r²SCAN predicts that the (O_S–Ti_Mo) defect complex in 2H-MoS₂ (2H polytype, at the measured lattice, charge -2, Cs symmetry, local vibrational mode: the 3rd highest of 3, mostly of atoms other than the defect's O, in a phonon gap) has a kinetic energy distribution (KED) fraction for one molybdenum atom 2.06 Å from the defect's oxygen of 0.17, a kinetic energy distribution (KED) fraction for one molybdenum atom 2.05 Å from the defect's oxygen of 0.17, a kinetic energy distribution (KED) fraction for one titanium atom 2.02 Å from the defect's oxygen of 0.17 and a mode KE fraction on one nearby S of 0.12.
r²SCAN predicts that an O atom (bonded to 2 In and 1 Ga at 1.83 to 2.22 Å) in amorphous In-Ga-Zn oxide (In:Ga:Zn = 3:2:1) (defect-free, quenched sample 3) (remark: such values missed their lab check; a learned potential made the glass) has a C_Q(¹⁷O) of 4.09 MHz and an electric-field-gradient (EFG) asymmetry η of 0.49.
r²SCAN gives Al-site Bi in rhombohedral perovskite LaAlO₃ (defect charge of +2) (remark: such values missed their lab check, which had only other elements) an initial-state ΔE_B(La 3d) w.r.t. perfect crystal (avg. of 6 atoms at r = 3.4 Å from defect center, lower-valued of 2 site types at this r) of 0.24 eV, an initial-state La 3d core-level binding energy shift relative to the pristine crystal, averaged over 2 atoms at 3.4 Å from the defect center (higher value of 2 inequivalent site types at that distance) of 0.32 eV and an initial-state contribution to the Al 2p XPS binding-energy shift from the pristine crystal, averaged over 2 atoms 3.9 Å from the defect centre of 0.25 eV.
r²SCAN+rVV10 predicts that perovskite CaTiO3 with 4 Na for Ca and 4 Ta for Ti in 8 formula units (one quasi-random cell, stress-free, space group P1) (remark: not checked against measurements) has an avg. bond distance for Ta of 1.976 Å, a shortest Ta bond length of 1.937 Å, an effective number of neighbours coordinating tantalum of 6, a largest Ta displacement magnitude u_max from ideal positions of 0.06 Å and a largest O displacement magnitude u_max from ideal positions of 0.53 Å.
r²SCAN+rVV10 predicts that polar Pca2₁ HfO₂ with cation-site fractions of 3.12% Sr and 6.25% Ta (fully relaxed, one Hf₂₉Ta₂SrO₆₄ SQS, uniform shift-across (SA) switching path through Pbcm, O passing through the cation planes) has a mean anion displacement between the two polarization states, relative to the cations of 0.690 Å and a Z* of an anion averaged over its travel of -2.04 e.
HSE predicts that the (V_O–V_O) defect complex in monoclinic HfO₂ in P2₁/c (O sites: CN = 4 to Hf, d_avg = 2.20 Å, and CN = 4 to Hf, d_avg = 2.20 Å, M = 1 μB (q = -1), 0 μB (q = -2)) (remark: the spin is unsure; such barriers missed their lab check, and real ones can be far lower) has a classical barrier for electron capture at charge state -1 (configuration-coordinate diagram) of 0.02 eV and an electron capture barrier from Marcus theory (initial charge state -1) of 0.02 eV.
optB86b-vdW gives P-InS/ZrSe₂ with GaSe-type InS above ZrSe₂, AbC AbbA stacking (site letters run upward, cations lowercase and anions uppercase, layers constrained to equal in-plane lattice constants) (remark: not checked against measurements) a computed E_g of 0.56 eV.
HSE gives the (Al_Si–V_C) defect complex in 3C-SiC in F-43m (3C polytype, charge 0, spin 1/2, about Cs symmetry, nucleus: Si with 3 C at 1.87 to 1.90 Å, with the most spin) (remark: the isotropic part lacks core polarization) a smallest-magnitude principal value of the ²⁹Si hyperfine tensor of -306 MHz, an intermediate-magnitude principal value of the ²⁹Si hyperfine tensor of -308 MHz and a largest-magnitude principal value of the ²⁹Si hyperfine tensor of -446 MHz.
r²SCAN+rVV10 on rev-vdW-DF2 geometries gives an ordered monolayer of the thiol C4H10S (R-SH → RS* + ½ H2, R = butyl) on clean niobium (110) surface (4.34 molecules/nm², 1 per cell) (remark: this kind of calculation missed its lab check; such changes were mostly too negative) a work function shift relative to the uncoated surface of -2.28 eV.
GGA-PBEsol gives a supported Sn_4 cluster on θ-TaN(0001) terminated by a complete NH layer at the next N positions (most stable configuration found, no reaction with the surface) (remark: the same calculation in r2SCAN+rVV10 missed its lab check; the program warned about an electronic state; an idealized termination) an energy released per atom on forming the adsorbed cluster from free gas-phase atoms (positive if exothermic) of 2.69 eV.
harmonic transition-state theory on r²SCAN+rVV10//rev-vdW-DF2 predicts that dissociation of adsorbed W(CH₃)₆ into adsorbed W(CH₃)₅ and CH₃ on the Si-terminated (112) surface of tetragonal WSi₂ carrying 14.5 Si adatoms per nm² (A = 1.24 nm²) (remark: the same calculation in rev-vdW-DF2 missed its lab check on clean surfaces' barriers; an adsorbed state may be short-lived; the search may have missed a lower arrangement of the layer; may be too fast, as any rise to the separated fragments isn't counted) has a log10 of the forward rate coefficient in s⁻¹ at 200 °C of 6.6, a log10 of the forward rate coefficient in s⁻¹ at 300 °C of 8.0 and a log10 of the forward rate coefficient in s⁻¹ at 400 °C of 8.9.
RPBE on r²SCAN+rVV10 geometries gives the Pt(111)/wz-Al₀.₆₇Sc₀.₃₃N(0001)/Pt(111) heterostructure under short-circuit conditions (8 cation planes thick, ordered alloy (minority cations in zigzag chains), epitaxially strained fcc Pt, ideally abrupt interfaces, single polar domain, Ru as the top electrode's first atomic plane, P down, away from the top interface) (remark: not checked against measurements; an electrode reconstructed) a modification-induced shift of the top electron barrier height relative to the unmodified interface of -0.23 eV.